First-principles data

When Fe3Se (space group Cmcm) is calculated with PBEsol, the lowest optical phonon at the zone centre (negative if imaginary) is 81.28 cm⁻¹.